First-principles data

crystal & system & method & remark & IR band intensity per simulation cell (sum over both field directions parallel to the surface) [km/mol] \\
\hline
α-cristobalite SiO₂(101) slab bearing 4.9 single silanols (≡Si-OH) per square nanometer of surface & band of the symmetric Hf-Cl stretch of Cl bonded to Hf (mixed with the skeletal bend at Hf bonded to three Cl and three O; one mode per cell) at the reacting site after the step Ta-O-H* + HfCl4 → Ta-O-HfCl3* + HCl (earlier: TaCl5 binds at O-H and loses Cl as HCl, then H2O replaces the grafted group's Cl with OH, releasing HCl (four times)), 1.6 nm² surface cell & DFT-PBEsol & not checked against measurements; the product may have lower forms; less sure, as it couples to atoms that were held; rough, from few k-points & 160 \\